Computed values

When a rocksalt (RS) ZnO supercell with 4.17 substitutional Li atoms per 100 cation sites and 2.08 compensating vacancies per 100 O sites (stress-free, one quasi-random Zn46Li2O47 cell) is calculated with HSE06 on r2SCAN+rVV10 geometries (remark: not checked against measurements), the valence band edge relative to the wurtzite VBM, with levels aligned at the anions is 0.06 eV and the conduction band minimum relative to that of the wurtzite phase, anion-aligned is 0.02 eV. We ran HSE06 on r2SCAN+rVV10 geometries on layered hexagonal (held flat) GaN with Li on 2.08% of the cation sites and Hf on 4.17% of the cation sites (stress-free, one quasi-random Ga45Hf2LiN48 cell) (remark: not checked against measurements) and found that its valence band edge relative to the wurtzite VBM, with levels aligned at the anions is 0.18 eV and its conduction band minimum relative to that of the wurtzite phase, anion-aligned is -0.01 eV. When rock salt Zn0.67Mg0.33O with Zr on 2.08% of the cation sites and compensating vacancies on 2.08% of the cation sites (stress-free, one quasi-random Zn30Mg16ZrO48 cell) is calculated with HSE06 on r2SCAN+rVV10 geometries (remark: not checked against measurements), the valence band edge relative to the wurtzite VBM, with levels aligned at the anions is 0.09 eV and the conduction band minimum relative to that of the wurtzite phase, anion-aligned is 0.58 eV. When GaN in the flat-layer P6_3/mmc-type hexagonal structure (planarity imposed), with Ca on 4.17% and Ge on 4.17% of cation sites (stress-free, one quasi-random Ga44Ca2Ge2N48 cell) is calculated with HSE06 on r2SCAN+rVV10 geometries (remark: not checked against measurements), the valence band edge relative to the wurtzite VBM, with levels aligned at the anions is 0.48 eV and the conduction band minimum relative to that of the wurtzite phase, anion-aligned is -0.07 eV. We ran HSE06 on r2SCAN+rVV10 geometries on halite-type ZnO with cobalt replacing 4.17% of the host cations (stress-free, one quasi-random Zn46Co2O48 cell) (remark: not checked against measurements) and found that its valence band edge relative to the wurtzite VBM, with levels aligned at the anions is -0.19 eV and its conduction band minimum relative to that of the wurtzite phase, anion-aligned is 0.26 eV. When (Zn, Ti)-codoped Al0.75Sc0.25N in the rocksalt structure (8.33% and 8.33% of cation sites, respectively) (stress-free, one quasi-random Al28Sc12Ti4Zn4N48 cell) is calculated with HSE06 on r2SCAN+rVV10 geometries (remark: not checked against measurements), the valence band edge relative to the wurtzite VBM, with levels aligned at the anions is 1.09 eV and the conduction band minimum relative to that of the wurtzite phase, anion-aligned is -0.51 eV. When layered hexagonal (held flat) Al0.67Sc0.33N with Ca on 4.17% of the cation sites and Hf on 4.17% of the cation sites (stress-free, one quasi-random Al28Sc16Hf2Ca2N48 cell) is calculated with HSE06 on r2SCAN+rVV10 geometries (remark: not checked against measurements), the valence band edge relative to the wurtzite VBM, with levels aligned at the anions is 1.02 eV and the conduction band minimum relative to that of the wurtzite phase, anion-aligned is -0.66 eV. We ran HSE06 on r2SCAN+rVV10 geometries on AlN in the flat-layer P6_3/mmc-type hexagonal structure (planarity imposed), with Li on 2.08% and Hf on 4.17% of cation sites (stress-free, one quasi-random Al45Hf2LiN48 cell) (remark: not checked against measurements) and found that its valence band edge relative to the wurtzite VBM, with levels aligned at the anions is 0.47 eV and its conduction band minimum relative to that of the wurtzite phase, anion-aligned is 0.30 eV. When Al0.67Sc0.33N in the flat-layer P6_3/mmc-type hexagonal structure (planarity imposed), with Ca on 2.08% and Ti on 2.08% of cation sites (stress-free, one quasi-random Al30Sc16TiCaN48 cell) is calculated with HSE06 on r2SCAN+rVV10 geometries (remark: not checked against measurements), the valence band edge relative to the wurtzite VBM, with levels aligned at the anions is 1.23 eV and the conduction band minimum relative to that of the wurtzite phase, anion-aligned is -0.40 eV. When a rocksalt (RS) GaN supercell with 18.8 substitutional Mg atoms per 100 cation sites and 6.25 compensating vacancies per 100 N sites (stress-free, one quasi-random Ga39Mg9N45 cell) is calculated with HSE06 on r2SCAN+rVV10 geometries (remark: not checked against measurements), the valence band edge relative to the wurtzite VBM, with levels aligned at the anions is 0.32 eV and the conduction band minimum relative to that of the wurtzite phase, anion-aligned is 0.91 eV. When layered hexagonal (held flat) ZnO with Na on 4.17% of the cation sites and Y on 4.17% of the cation sites (stress-free, one quasi-random Zn44Na2Y2O48 cell) is calculated with HSE06 on r2SCAN+rVV10 geometries (remark: not checked against measurements), the valence band edge relative to the wurtzite VBM, with levels aligned at the anions is 0.01 eV and the conduction band minimum relative to that of the wurtzite phase, anion-aligned is 0.03 eV. When Y-doped rocksalt ZnO with Y on 12.5% of cation sites and charge-compensating cation vacancies on 6.25% (stress-free, one quasi-random Zn39Y6O48 cell) is calculated with HSE06 on r2SCAN+rVV10 geometries (remark: not checked against measurements), the valence band edge relative to the wurtzite VBM, with levels aligned at the anions is -0.31 eV and the conduction band minimum relative to that of the wurtzite phase, anion-aligned is 0.37 eV. We ran HSE06 on r2SCAN+rVV10 geometries on (Sr, Hf)-codoped GaN in the rocksalt structure (4.17% and 4.17% of cation sites, respectively) (stress-free, one quasi-random Ga44Sr2Hf2N48 cell) (remark: not checked against measurements) and found that its valence band edge relative to the wurtzite VBM, with levels aligned at the anions is 0.05 eV and its conduction band minimum relative to that of the wurtzite phase, anion-aligned is -1.07 eV. We ran HSE06 on r2SCAN+rVV10 geometries on halite-type AlN with yttrium replacing 25% of the host cations (stress-free, one quasi-random Al36Y12N48 cell) (remark: not checked against measurements) and found that its valence band edge relative to the wurtzite VBM, with levels aligned at the anions is 0.35 eV and its conduction band minimum relative to that of the wurtzite phase, anion-aligned is 0.08 eV. When zincblende Zn0.67Mg0.33O with 12.5% Y and 6.25% charge-compensating vacancies on the cation sublattice (stress-free, one quasi-random Zn23Mg16Y6O48 cell) is calculated with HSE06 on r2SCAN+rVV10 geometries (remark: not checked against measurements), the valence band edge relative to the wurtzite VBM, with levels aligned at the anions is 0.01 eV and the conduction band minimum relative to that of the wurtzite phase, anion-aligned is -0.07 eV. We ran HSE06 on r2SCAN+rVV10 geometries on zinc blende Zn0.67Mg0.33O with In on 12.5% of the cation sites and compensating vacancies on 6.25% of the cation sites (stress-free, one quasi-random Zn23Mg16In6O48 cell) (remark: not checked against measurements) and found that its valence band edge relative to the wurtzite VBM, with levels aligned at the anions is 0.19 eV and its conduction band minimum relative to that of the wurtzite phase, anion-aligned is -0.17 eV.